Ti2Ni-type Hf2Co: theory against experiment

Band gap
- calculated, DFT-LDA: 0.00 eV
- calculated, r2SCAN meta-GGA: 0.00 eV
- measured: 0 eV (E9_3, a metal, no gap)